We ran DFT-PBE on Ca$_{2}$HgSb in Fm-3m and found that its density of states within about 0.2 eV of the Fermi level is 0.755 states/eV per atom and its mean Fermi velocity is 5.610 10⁵ m/s. When WTi$_{3}$Si$_{4}$ in Pmm2 (at 8 GPa) is calculated with DFT-r2SCAN, the density of states within about 0.2 eV of the Fermi level is 0.415 states/eV per atom.